First-principles data

At the DD-PBE0 on HSE06 geometries level, B on C's site next to Ge on C's site in C [Fd-3m] (charge 0, spin 1/2, about C3v symmetry, nucleus: C with 3 C at 1.51 to 1.52 Å and 1 Ge at 1.78 Å, 2.97 Å from the atom with the most spin, mean of 3 alike) shows a ¹³C Fermi contact term a of 4.09 MHz, a b(¹³C) (where A∥ = a + 2b) of 3.96 MHz and a ∫(ρ↑ − ρ↓) dV over the atom's Voronoi cell of 0.028 electrons.
At the r2SCAN level, Zr_Al-Mg_Al in aluminium nitride (most favourable atomic arrangement for each defect charge) (remark: not checked against measurements) shows a minimum principal component of the elastic dipole tensor for q = 0 (positive = expansive) of 10.6 eV, an intermediate eigenvalue of the elastic dipole tensor in charge state 0 (positive for lattice expansion) of 19.7 eV and a largest principal value of the elastic dipole tensor in charge state 0 (positive for lattice expansion) of 21.0 eV.
At the PBE0-D3(BJ) on r2SCAN+rVV10 geometries level, the reaction P=O + HCl → P(Cl)-OH of one molecule with one P=O bond in borophosphosilicate glass with three B and two P to 14 Si (modelled as Si28B6P4O75) (at one 1.45 Å bond picked for a low transition state and for a low product, with the attacked P bonded to 4 O, and the double bond's O to 1 P) (remark: barely checked against measurements; the glass is a bond-switching model; probably about 0.2 eV too low, to judge by coupled cluster on molecules) shows an energy of the activated complex relative to the free gas and the bare glass of 0.61 eV and an activation energy relative to the molecule's lowest-energy state next to the bond of 1.14 eV.
At the HSE06 on r2SCAN geometries level, an O atom (bonded to 2 In and 1 Ga; 3.91 Å from the defect) at interstitial H (charge +1; as a hydroxyl; nearest metals Ga at 2.4 Å, Ga at 2.7 Å, Ga at 2.7 Å, Ga at 3.4 Å and In at 3.5 Å) in amorphous 2:3:1 indium-gallium-zinc oxide (remark: such values missed their lab check; a learned potential made the glass) shows an oxygen-17 quadrupolar coupling C_Q of 4.80 MHz.